Formula & Case & Functional & Remark & Result \\
\hline
bare TiN(100) & surface Ti atom (bonded to 5 N, and to F of the adsorbate; 0.1 Å above the adsorbate-free surface's top heavy atom; one of 2 alike) beside reacted F2 (split into 2 × F (on Ti)), coverage 0.86 per nm² & PBEsol ΔSCF on r2SCAN+rVV10 geometries & its lab check passed, but had no case like this; other products may be lower & Ti 2p3/2 binding energy shift relative to the substrate peak 0.78 eV \\
wurtzite GaN doped with 4.17% B on the cation sites & film orientation (0001), +2% biaxial strain, Ga46B2N48 simulation cell, one quasi-random structure & r2SCAN+rVV10 & not checked against measurements & static relative permittivity εr normal to c at constant strain 10.39; clamped static relative permittivity along the c axis 10.85 \\